According to r2SCAN meta-GGA, an oxygen divacancy in α-quartz SiO₂ (charge 0, atom: Si with 3 O at 1.63 to 1.64 Å and 1 Si at 2.40 Å, 1.4 Å from the defect) (remark: the vacancy's electrons may be shared out unevenly) has a Si Bader charge q (ground state) of 2.42 e and a Δq_Bader(Si) relative to the pristine bulk of -0.81 e.
According to r²SCAN on r²SCAN+rVV10 geometries, a surface Si atom (bonded to 3 Si, and to Al of the adsorbate; 0.3 Å below the adsorbate-free surface's top heavy atom) beside intact adsorbed Al(NMe2)3 on bare Si(100) slab with p(2×2) dimer buckling (θ = 0.85 nm⁻²) has a ground-state q_Bader(Si) of -0.56 e and a Bader charge of Si with the core hole (hole charge included) of -1.61 e.
According to r2SCAN meta-GGA, a silicon substitutional in cubic Cu in #225 (supercell size: 108 sites) has a QTAIM atomic charge q(Si) of 0.11 e, a minimum Si-Cu distance of 2.52 Å, a displacement of Si from the ideal lattice site of 0.00 Å, a coordination number of Si of 12, a relaxation volume of 0.7 Å³ and an isotropic part of the elastic dipole tensor of 0.8 eV.
At the r2SCAN meta-GGA level, substitutional antimony on the silicon site in sinoite (Si₂N₂O) (net charge -1 e) shows a Si Bader charge (one atom, 3.1 Å from the defect center) of 3.13 e, an O Bader charge (one atom, 3.1 Å from the defect center) of -1.65 e, an average Bader charge of 2 Si atoms 3.3 Å from the defect center of 3.12 e, a N Bader charge (one atom, 3.4 Å from the defect center) of -2.31 e, a Si Bader charge (one atom, 3.5 Å from the defect center) of 3.12 e and a N Bader charge (one atom, 3.5 Å from the defect center) of -2.30 e.
According to r²SCAN on r²SCAN+rVV10 geometries, a Si atom (in Cl2Si; bonded to 2 Cl, and to N of the surface) of the adsorbed product of the step N-SiCl3* + H → N-SiCl2* + HCl (earlier: SiCl4 binds at N-H and loses Cl as HCl) on β-Si3N4(0001) with 6.0 NH2 and 6.0 NH per nm² (coverage 0.67 per nm²) (remark: the product may have lower forms) has a ground-state q_Bader(Si) of 2.19 e and a spin magnetic moment localised on the silicon site in the ground state (GS) of 0.27 μ_B.
At the r²SCAN on r²SCAN+rVV10 geometries level, a surface Si atom (bonded to 4 Ni and Si, and to C of the adsorbate; 0.2 Å above the adsorbate-free surface's top heavy atom; one of 2 alike) beside reacted AlMe3 (split into C2H6Al (on Ni and Si) and CH3 (on Si)) on clean NiSi(010) (Pnma setting, b the shortest axis) (θ = 0.89 nm⁻²) (remark: the thin slab distorts; the surface is metastable, as it has a lower form; other products may be lower) shows a ground-state q_Bader(Si) of 0.96 e, a Bader charge of Si with the core hole (hole charge included) of 0.03 e and a full span of initial-state Si 2p3/2 XPS shifts within the set of like atoms (highest − lowest) of 0.13 eV.
According to r2SCAN meta-GGA, a carbon self-interstitial complexed with substitutional boron on the silicon site in 4H-SiC (polytype 4H, defect charge -1, Si position with 4-fold C coordination at 1.88-1.89 Å) has an average Bader charge of 2 Si atoms 3.1 Å from the defect center of 2.75 e, an average Bader charge of 2 Si atoms 3.2 Å from the defect center of 2.74 e, an average Bader charge of 2 Si atoms 3.3 Å from the defect center of 2.74 e, a C Bader charge (one atom, 3.5 Å from the defect center) of -2.75 e and an average Bader charge of 2 C atoms 4.6 Å from the defect center of -2.74 e.
According to r2SCAN meta-GGA, tetragonal WSi₂ in #139 (C11b-type structure) has a Bader charge of Si (on the site beside 5 Si and 5 W) of -0.02 e and a Bader charge of W (on the site beside 10 Si) of 0.05 e.
At the r²SCAN on r²SCAN+rVV10 geometries level, a surface Si atom (bonded to O and 2 Ge, and to O of the adsorbate; 0.9 Å below the adsorbate-free surface's top heavy atom) beside reacted O2 (inserted into a surface Si-Si bond) on dimer-reconstructed Si₀.₅Ge₀.₅(100) bearing OH on Si and H on Ge in all dimers, in an alternating left-right pattern along the row (θ = 0.82 nm⁻²) (remark: one random arrangement of the alloy; other products may be lower) shows a ground-state q_Bader(Si) of 1.82 e and a Bader charge of Si with the core hole (hole charge included) of 1.35 e.
According to r²SCAN on r²SCAN+rVV10 geometries, a surface Si atom (bonded to 3 Co and 3 Si, and to O of the adsorbate; 0.1 Å below the adsorbate-free surface's top heavy atom) beside intact adsorbed EtOH on clean Si-Co-Si trilayer-terminated CoSi₂(111) (θ = 0.91 nm⁻²) has a ground-state q_Bader(Si) of 0.88 e and a Bader charge of Si with the core hole (hole charge included) of 0.04 e.
At the r²SCAN on r²SCAN+rVV10 geometries level, a Si atom (in C2H6NSi; bonded to N, and to 3 Ru of the surface) of reacted SiH3(NMe2) (split into C2H6NSi (on Ru) and 3 × H (on Ru)) on bare Ru(0001) surface (θ = 0.99 nm⁻²) (remark: other products may be lower) shows a ground-state q_Bader(Si) of 1.61 e, a Bader charge of Si with the core hole (hole charge included) of 0.77 e and an increase in the adsorbate's Bader electron population with the core hole (an overestimate of the charge transfer) of 1.68.
At the r²SCAN on r²SCAN+rVV10 geometries level, a Si atom (bonded to 4 F, and to O of the surface) of intact adsorbed SiF4 on hydroxylated α-Al2O3(0001), with 15.3 bridging OH per nm² (coverage 0.73 per nm²) (remark: a bond of the surface opens) shows a ground-state q_Bader(Si) of 3.27 e, a Bader charge of Si with the core hole (hole charge included) of 3.55 e and an increase in the adsorbate's Bader electron population with the core hole (an overestimate of the charge transfer) of 0.25.
According to r2SCAN meta-GGA, a vacancy on the silicon sublattice in zircon-type HfSiO₄ (net charge -4 e) has a Si Bader charge (one atom, 0.0 Å from the defect center) of 3.23 e, an average Bader charge of 6 O atoms 1.8 Å from the defect center of -1.38 e, an average Bader charge of 2 Hf atoms 2.8 Å from the defect center of 2.67 e, an average Bader charge of 2 O atoms 3.5 Å from the defect center of -1.18 e, an average Bader charge of 2 Hf atoms 3.8 Å from the defect center of 2.71 e and an average Bader charge of 2 O atoms 4.1 Å from the defect center of -1.50 e.
At the r²SCAN on r²SCAN+rVV10 geometries level, a surface Si atom (bonded to 3 Si and 4 Ti, and to N of the adsorbate; level with the adsorbate-free surface's top heavy atom) beside intact adsorbed benzotriazole on bare C54-TiSi2(001) (coverage 0.64 per nm²) (remark: the thin slab distorts; the surface is metastable, as it has a lower form) shows a ground-state q_Bader(Si) of 0.16 e and a Bader charge of Si with the core hole (hole charge included) of -0.44 e.
At the r²SCAN on r²SCAN+rVV10 geometries level, a Si atom (bonded to O and 3 C) of intact adsorbed SiMe3(OMe) on bare, unpassivated (110) NiAl (θ = 1.08 nm⁻²) shows a ground-state q_Bader(Si) of 2.88 e.
According to r²SCAN on r²SCAN+rVV10 geometries, a Si atom (bonded to 2 H and 2 I, and to O of the surface) of intact adsorbed SiH2I2 on Ir(111) surface with a 1/4 ML (2×2) oxygen overlayer in fcc hollow sites (θ = 0.98 nm⁻²) (remark: at best metastable, as a reacted form is lower) has a ground-state q_Bader(Si) of 2.43 e, a Bader charge of Si with the core hole (hole charge included) of 1.48 e and an increase in the adsorbate's Bader electron population with the core hole (an overestimate of the charge transfer) of 0.75.
At the r2SCAN meta-GGA level, silicon diffusing by the vacancy mechanism in tetragonal Mo₂N in #141 (substituting for Mo, as a complex with a vacant Mo site) shows a Bader charge of Si in the lowest-energy configuration of 0.74 e, a μ(Si) in the lowest-energy state of 0.0 μ_B, a defect relaxation volume in the ground state of -1.6 Å³ and a minimum Si-N distance in the ground state of 1.77 Å.
At the r²SCAN on r²SCAN+rVV10 geometries level, a Si atom (bonded to N of the surface) of reacted SiH4 (split into SiH2 (on N and Ta) and 2 × H (on Ta)) on distorted cubic TaN(100) without adsorbates (θ = 0.65 nm⁻²) (remark: the thin slab distorts; the surface is metastable, as it has a lower form; other products may be lower) shows a ground-state q_Bader(Si) of 1.48 e, a Bader charge of Si with the core hole (hole charge included) of 1.10 e and an increase in the adsorbate's Bader electron population with the core hole (an overestimate of the charge transfer) of 1.38.